DFT results

* Cu3AlS4 [I-42m], neutral Cu vacancy (site 2 of 2), 40-atom cell: r²SCAN density of states within about 0.4 eV of the Fermi level 0.649 states/eV per atom
* monoclinic BaRuCoO₅ [C2/c, no. 15], neutral V_Ba center, 32-atom supercell: GGA-PBEsol (remark: doubtful: the moment doesn't fit the electron count, so bands are partly filled on this k-mesh) density of states within about 0.4 eV of the Fermi level 0.538 states/eV per atom, spin polarisation near the Fermi level -22.52 %, net spin moment of the cell 8.412 μB, largest spin moment on one atom 2.229 μB
* rhombohedral In₅N₃As₂ [R3̄m, no. 166]: SG4 density of states within about 0.4 eV of the Fermi level 0.274 states/eV per atom
* hexagonal Ru₃Co [P6̄m2, no. 187]: HSE (remark: doubtful: the cells may be in different spin or electronic states, so their differences needn't come from the stated change) density of states within about 0.4 eV of the Fermi level 0.675 states/eV per atom, spin polarisation near the Fermi level -16.91 %, largest spin moment on one atom 2.205 μB
* rhombohedral Zr₂Ta₃C₅ [R3̄m, no. 166], O_C center (site 3 of 3), 20% O substitution: optB88-vdW density of states within about 0.4 eV of the Fermi level 0.388 states/eV per atom
* tetragonal Au₂Ag₂SnBi [I4mm, no. 107], neutral Sn_Bi center, 30-atom supercell: r²SCAN density of states within about 0.4 eV of the Fermi level 0.326 states/eV per atom
* LaTa2Ru3 [P4/mmm]: MS-PBEl density of states within about 0.4 eV of the Fermi level 0.578 states/eV per atom
* V6IrAl [Pm-3], neutral V vacancy, 32-atom cell: rev-vdW-DF2 density of states within about 0.4 eV of the Fermi level 0.992 states/eV per atom
* cubic Ba₂YSnO₆ [Fm3̄m, no. 225], F_O center, 1/18 substitution: DFT-LDA density of states within about 0.4 eV of the Fermi level 0.650 states/eV per atom
* hexagonal YZr₁₁ [P6/mmm, no. 191]: GGA-PBEsol density of states within about 0.4 eV of the Fermi level 1.264 states/eV per atom
* WPd12Sn3 [P4/mmm]: AM05 density of states within about 0.4 eV of the Fermi level 0.522 states/eV per atom
* A15 Nb3Al [Pm-3n]: r²SCAN density of states within about 0.4 eV of the Fermi level 1.190 states/eV per atom
* tetragonal TiV₂Sn [P4₂/mmc, no. 131]: HSE density of states within about 0.4 eV of the Fermi level 0.989 states/eV per atom
* orthorhombic PdTe₄ [Pmna, no. 53], Se_Te center (4-fold site), 1/32 substitution: optB88-vdW density of states within about 0.4 eV of the Fermi level 0.503 states/eV per atom
* WAs2 [C2/m], V substituting for W, 1 in 12: TM density of states within about 0.4 eV of the Fermi level 0.424 states/eV per atom
* cubic V [Im3̄m, no. 229], Pt_V center, 3.12% Pt substitution: GGA-PBEsol density of states within about 0.4 eV of the Fermi level 1.448 states/eV per atom
* 1T-PtSe₂ [P3̄m1, no. 164], Mg_Pt center, 11.1% Mg substitution: GFN1-xTB (tight binding) density of states within about 0.4 eV of the Fermi level 0.285 states/eV per atom
* tetragonal YNi₂GeP [I4mm, no. 107], As_Ge center, 1/5 substitution: HSE density of states within about 0.4 eV of the Fermi level 0.295 states/eV per atom
* cubic MgTiNi₄ [F4̄3m, no. 216], Co_Ni center, 1/16 substitution: BEEF-vdW density of states within about 0.4 eV of the Fermi level 0.924 states/eV per atom
* orthorhombic Ca₃Cu₂Ga₉ [Immm, no. 71], Si_Ga center (6-fold site), 2.78% Si substitution: HISS (remark: doubtful: the cell isn't fully relaxed) density of states within about 0.4 eV of the Fermi level 0.192 states/eV per atom
* orthorhombic Nb₂Pd [Fmmm, no. 69], Mo_Nb center, 1/18 substitution: r²SCAN+SOC density of states within about 0.4 eV of the Fermi level 0.683 states/eV per atom
* tetragonal La₂Pd₂Bi [P4/mbm, no. 127], neutral V_Bi center, 30-atom supercell: TASK density of states within about 0.4 eV of the Fermi level 0.499 states/eV per atom
* hexagonal Mo₃Ru₂Ni [P6̄m2, no. 187], neutral V_Ru center, 54-atom supercell: HSE density of states within about 0.4 eV of the Fermi level 0.652 states/eV per atom
* rhombohedral MgPd₆Ga₈ [R3̄, no. 148]: r²SCAN density of states within about 0.4 eV of the Fermi level 0.260 states/eV per atom